crystal & space group & case & method & remark & result \\
\hline
solid Hf2(hmds)2(NMe2)4Cl2 & - & molecular solid crystallizing in C2/c, primitive cell containing 2 formula units & rev-vdW-DF2 & - & mean Hf-Cl bond length 2.655 angstrom; mean Hf-N bond length 2.039 angstrom; shortest intermolecular d(C···H) 2.79 angstrom; shortest intermolecular H···H distance 2.23 angstrom; shortest intermolecular C···C distance 3.67 angstrom \\
β-Si3N4(0001) with 6.0 OH and 6.0 NH per nm² & - & inhibitor layer of bis(dimethylamino)dimethylsilane (bound by SiMe2(NMe2)2 + H* → SiC4H12N* + C2H7N), 1.50 nm² cell & ωB97M-V//r²SCAN+rVV10 & r2SCAN+rVV10 missed its lab check on layers' densities and losses; the slab has a lower form & stepwise reaction energy per added molecule for a coverage increase from 0 to 0.7 molecules/nm² -1.27 eV; stepwise reaction energy per added molecule for a coverage increase from 0.7 to 1.3 molecules/nm² -1.24 eV; stepwise reaction energy per added molecule for a coverage increase from 1.3 to 2 molecules/nm² -1.29 eV; stepwise reaction energy per added molecule for a coverage increase from 2 to 2.7 molecules/nm² 0.09 eV \\
an adlayer of atomic Cl on Al/Rh-terminated RhAl(110) & - & 1.01 nm² cell & RPBE//rev-vdW-DF2 & not checked against measurements; at best metastable in rev-vdW-DF2 & mean formation energy per adsorbate at 10.9 per nm², against Cl$_{2}$(g) -0.96 eV \\
amorphous Ga2O3 & - & Ga atom (neighbours O at 1.78, 1.84, 1.85 and 1.86 Å; nearest metal Ga at 2.80 Å; 2.35 Å from the defect) at an O vacancy (charge +2; the missing O was bonded to 3 Ga; nearest metals Ga at 2.2 Å, Ga at 2.4 Å, Ga at 2.7 Å, Ga at 3.4 Å and Ga at 3.5 Å) & LAK on r²SCAN geometries & such values missed their lab check; a learned potential made the glass; the sign means little, as η is near 1 & ⁷¹Ga QCC (C_Q) 18.7 MHz; EFG tensor asymmetry 0.90 \\
OH-terminated amorphous HfO$_{2}$ (6.7 OH nm⁻²) & - & full inhibitor layer of 1,3-dimethylimidazol-2-ylidene (bound by IMe + H* → C5H9N2*), lateral cell area 1.19 nm², 0.8 molecules per square nanometre & r²SCAN+rVV10 & one more molecule would fit; one patch of a glass that a learned potential made & absolute energy of the slab's highest occupied level (vs. vacuum) -4.90 eV; conduction band minimum of the slab relative to vacuum -1.46 eV \\
a (110) superlattice of rock-salt MgO and BeO & - & 7 and 1 cation planes in turn, stress-free, space group Pm, pseudocubic axes a ≤ b, single domain at 0 K and fixed strain & DFT (LDA) & not checked against measurements; r2SCAN+rVV10 misses the rise in permittivity seen in real (Be,Mg)O films & k value normal to the layers between fields of ±1 MV/cm 8.90; electric-field-induced polarisation along the stacking direction at 1 MV/cm 0.70 μC/cm2; capacitive energy density with an electric field of 1 MV/cm across the layers 0.35 J/cm³ \\
clean (10$\bar{1}$0) surface of AlN & - & N atom (in C4H12NSi; bonded to 2 C and Si, and to Al of the surface) of reacted SiMe3(NMe2) (split into C4H12NSi (on Al and N) and CH3 (on Al)), adsorbed at a surface density of 1.08 × 10¹⁴ per cm² & PBEsol ΔSCF on r²SCAN+rVV10 geometries & its lab check passed, but had no case like this; other products may be lower & N 1s BE (vs. E$_{vac}$ of the adsorbate-free surface, one-point calibration to experiment) 404.88 eV; XPS chemical shift of N 1s from the substrate component 3.53 eV \\
dissociative electron ionisation of an isolated SbI molecule into Sb⁺, neutral I and 2 outgoing electrons & - & - & ωB97M-V//ωB97X-D3(BJ) & not checked against measurements; an atom's spin-orbit lowering may be too small & minimum energy thermochemically required for the reaction at 0 K 10.59 eV \\
reaction Ru(CO)5(g) + 6 AlH3(N(CH3)3)(g) → RuAl6(s) + 6 N(CH3)3(g) + 5 CO(g) + 9 H2(g) & - & - & r²SCAN+rVV10//rev-vdW-DF2 & this method missed its lab check, putting depositions too far uphill & ZPE-uncorrected reaction energy (electronic energies only) 1.45 eV; Gibbs free energy change at 200 °C for gaseous reactants and products each at 1 bar -6.87 eV; Gibbs free energy change at 300 °C for gaseous reactants and products each at 1 bar -8.47 eV; Gibbs free energy change at 400 °C for gaseous reactants and products each at 1 bar -10.08 eV \\
α-AlF$_{3}$(01$\bar{1}$2) at the pentacoordinated surface site & - & top Al atom (originally bonded to 5 F) carrying 3 C2H5 (the surface has 3 F fewer), periodic surface cell, 1.92 nm² in area & r²SCAN+rVV10 & a state may be metastable & Bader atomic charge of Al 2.40 e; total Bader charge of the ligands -2.21 e; Δz of the Al atom (positive outward) 3.39 angstrom; length of the shortest bond between Al and a surface atom 1.80 angstrom; residual coordination number of the Al atom to the surface 1 \\
clean W(110) & - & reaction APTES → Si(OEt)2(C3H8N)* + OEt* (APTES = (3-aminopropyl)triethoxysilane), surface cell area 1.13 nm², p = 10 Pa & transition-state theory on r²SCAN+rVV10 & this method missed its lab check on sticking probabilities & common logarithm of the net per-site reaction rate in s⁻¹ at 150 °C, competition from other reactions ignored 4.2; common logarithm of the net per-site reaction rate in s⁻¹ at 250 °C, competition from other reactions ignored 4.2; common logarithm of the net per-site reaction rate in s⁻¹ at 350 °C, competition from other reactions ignored 4.2; common logarithm of the net per-site reaction rate in s⁻¹ at 450 °C, competition from other reactions ignored 4.1 \\
α-quartz SiO2(0001) with 9.7 geminal silanols per nm² & - & etch step (*O)Si(OH)3 + H2O(g) → *OH + Si(OH)4(g) (H2O breaking the last Si-O back bond; once the site has reacted with 1 H2O), 1.44 nm² cell & transition-state theory on RPBE//r²SCAN+rVV10 & r2SCAN+rVV10 missed its lab check on barriers; a higher saddle may lie on the way; the products lie above the transition state & log base 10 of the number of barrier crossings per second per open site from the gas at 25 °C and 1 Torr -20.5; log base 10 of the number of barrier crossings per second per open site from the gas at 250 °C and 1 Torr -11.2; log base 10 of the number of barrier crossings per second per open site from the gas at 600 °C and 1 Torr -6.1; log10 of the rate constant in s⁻¹ for passage from the adsorbed state through the TS at 25 °C -13.3; log10 of the rate constant in s⁻¹ for passage from the adsorbed state through the TS at 250 °C -2.4 \\
hexagonal ruthenium (Ru) & P6$_{3}$/mmc, no. 194 & hydrostatic pressure fixed at 4 GPa & RPBE & - & length of lattice vector a 2.722 angstrom; c-axis length 4.294 angstrom \\
a-InGaZnO$_{4}$ (low density, 4.75 g/cc) & - & Zn atom (bonded to 5 O at 1.95 to 2.35 Å), defect-free quenched configuration #6 & HSE06 on r²SCAN geometries & such values missed their lab check; a learned potential made the glass & electric quadrupole interaction constant C_Q(⁶⁷Zn) -22.5 MHz \\
gaseous BiI3 & - & name: bismuth triiodide & binary-encounter-Bethe (BEB) theory on Hartree-Fock orbitals with an ωB97M-V threshold & not checked against measurements & total electron-impact ionization cross section at 70 eV 19.7 Å²; total electron-impact ionization cross section at 100 eV 17.8 Å²; total electron-impact ionization cross section at 200 eV 12.7 Å²; total electron-impact ionization cross section at 500 eV 6.88 Å²; total electron-impact ionization cross section at 1000 eV 4.03 Å² \\
surface reaction Ti(N(CH3)2)2Cl2(ads) + AlCl2(ads) → Ti(N(CH3)2)2Cl(ads) + AlCl3(ads) on aluminum-terminated Al3Ti(110) & - & - & rev-vdW-DF2 & this method puts whole depositions too far uphill & ΔE$_{rxn}$ (species adsorbed separately) -0.05 eV \\
Si dangling bond back-bonded to three N atoms near the interface of Si$_{3}$N$_{4}$ on the polar faces of Al$_{0.25}$Ga$_{0.75}$N & - & 1.0 Å into the amorphous Si3N4 from interface 2, the N face, (000-1), of Al0.25Ga0.75N against Si3N4, total charge 0, reaction: Si• + H2 → Si-H + H & RPBE & one path at one site in one model; the products have a lower arrangement; not checked against measurements & reverse barrier 0.08 eV; reaction energy (negative = exothermic) 0.57 eV \\
gas-phase reaction La(nPr)3 → La(nPr)2 + nPr & - & - & ωB97M-V//PBE0-D3(BJ) & not checked against measurements & bond-breaking enthalpy at 298 K 283.7 kJ mol⁻¹; ΔG$_{rxn}$ at 298 K and 1 bar 221 kJ mol⁻¹; ΔG$_{rxn}$ at 500 K and 1 bar 176 kJ mol⁻¹; ΔG$_{rxn}$ at 700 K and 1 bar 131 kJ mol⁻¹ \\
diamond-cubic germanium & Fd$\bar{3}$m, no. 227 & point defect $\mathrm{Ti_{i}}$ & DD-RSH-CAM & an unsure finite-size correction; a lower state may be missing; spin-orbit coupling matters here, and is left out; less sure for a partly filled d or f shell; a charge may not be stable; this method missed its lab check & (+2/+1) charge transition level above the VBM 0.14 eV; (+2/+1) charge transition level below the CBM 0.57 eV \\
reaction Mo(C6H6)2* → Mo(cyclo[CCHCHCHCHCH])(C6H6)* + H* on Si-terminated tetragonal MoSi2(112) & - & - & rev-vdW-DF2 & this method puts whole depositions too far uphill & ΔE$_{rxn}$ (species adsorbed separately) -1.95 eV \\
the reaction Al(CH3CH(CH2)CH3)(CH3CH(CH3)O)* → Al(CH3CH(CH3)O)* + CH3CH(CH2)CH3* on Al-terminated γ-TiAl(110) & - & - & rev-vdW-DF2 & this method puts whole depositions too far uphill & ΔE$_{rxn}$ (species adsorbed separately) 0.91 eV \\
4H-SiC & P63mc & P on Si's site next to a vacancy of C, 4H polytype, charge 0, spin 1/2, on the quasi-cubic site of C and the quasi-cubic site of Si, about Cs symmetry, nucleus: Si with 3 C at 1.89 to 1.98 Å, 3.01 Å from the atom with the most spin, mean of 2 alike & r²SCAN on HSE06 geometries & the isotropic part lacks core polarization & ²⁹Si Fermi contact term -47.8 MHz; anisotropic part b of the silicon-29 hyperfine interaction (where A∥ = a + 2b) -8.55 MHz \\
CO* → C* + O* on the Si-terminated (10$\bar{1}$2) surface of NbSi$_{2}$ & - & - & harmonic transition-state theory on rev-vdW-DF2 & this method missed its lab check on barriers; the surface itself rearranges & log10 k$_{b}$ (s⁻¹ per site, unit coverages) at 300 °C -5.1 \\
(110) MgF$_{2}$ surface & - & reaction Mg(HCOO)* + F* → Mg vacancy + MgF(HCOO)(g) at a top Mg atom (originally bonded to 5 F), periodic surface cell, 1.58 nm² in area & ωB97M-V//r²SCAN+rVV10 & not checked against measurements & desorption energy of the etching product 5.95 eV \\
gaseous ZrI4 & - & - & PBE0-D3(BJ) & - & molecular dipole 0.00 D; highest occupied molecular orbital (HOMO) level -7.91 eV; calculated H-L gap 4.90 eV; zero-point vibration energy 7.1 kJ mol⁻¹; molar entropy in the standard state at 298 K 421 J/(mol K) \\
gaseous 2,2,6,6-tetramethyl-3,5-heptanedione (enol) (Hthd) & - & C atom (bonded to 4 C; C-C 1.53 to 1.54 Å), in the isolated-molecule limit & r²SCAN on r²SCAN+rVV10 geometries & - & net Bader charge of the carbon atom in the ground state 0.10 e; final-state partial charge on C from Bader analysis, including the charge of the core hole -0.99 e \\
orthorhombic LiLaSn$_{2}$ & Cmcm, no. 63 & r2SCAN-relaxed structure, c < a < b & r²SCAN + Boltzmann transport with a constant mean free path & this method missed its lab check; so anisotropic that a polycrystal's value can lie far from the mean & apparent carrier concentration from the magnitude of the mean Hall coefficient at 295 K 0.395 ×10²² cm⁻³; carrier Hall mobility normalised to a mean free path of 1 nm at 295 K 4.93 cm²/(V s) \\
amorphous InGaO_x (In/Ga = 1/5) & - & Ga atom (bonded to 4 O; 3.81 Å from the defect) at an O vacancy holding two H (charge 0; as two H on metals; the missing O was bonded to 3 Ga; nearest metals Ga at 2.0 Å, Ga at 2.0 Å, Ga at 2.5 Å, Ga at 3.2 Å and Ga at 3.6 Å) & DFT (r2SCAN) & not checked against measurements; a learned potential made the glass; with the core hole its sign may differ & initial-state Ga 1s core-level binding energy shift relative to the Ga average in the defect-free film -0.02 eV; initial-state Ga 1s core-level shift (CLS) from the same atom's binding energy in the pristine structure 0.05 eV \\
monoclinic ordered Hf$_{0.5}$Zr$_{0.5}$O$_{2}$ & Pc, no. 7 & point defect $\mathrm{Pt_{Hf}}$, total spin moment of 1 μB in the -3 charge state and 0 μB in the -4 charge state & DFT (r2SCAN) & it has rearranged away from the named sites; one charge is never the lowest (negative U); one vibration describes it poorly; the host also self-traps holes; such values missed their lab check & emission linewidth at 0 K for hole capture by the -4 charge state 0.40 eV \\
the aqueous equilibrium [Ga(H2O)6]³⁺ + C3H2O4²⁻ ⇌ [Ga(C3H2O4)(H2O)4]⁺ + 2 H2O & - & ligand, in any protonation state: malonate & PBE0-D3(BJ)/SMD//B3LYP-D4 with 12 explicit outer waters & the same calculation in ωB97M-V/SMD missed its lab check; the method's mean absolute error on like measurements is 2.2 log units & log stability constant (log₁₀ K) at 25 °C 12.6 \\
gas-phase reaction SeH(nPr) → SeH2 + propene & - & - & CCSD(T)//PBE0-D3(BJ) & not checked against measurements & enthalpy of activation at 298 K (one step) 268.2 kJ mol⁻¹ \\
monoclinic (P21/c) HfO2 with Mg on 3.12% of the cation sites and compensating vacancies on 1.56% of the O sites & - & clamped to the polar phase's (111) plane at 0% biaxial strain, in its own lowest orientation, one quasi-random Hf31MgO63 cell & r²SCAN+rVV10 & the monoclinic phase is strongly distorted & unit-cell volume per cation site 34.83 Å³; σ$_{in}$-plane, mean (+ tensile, − compressive) 2.9 GPa \\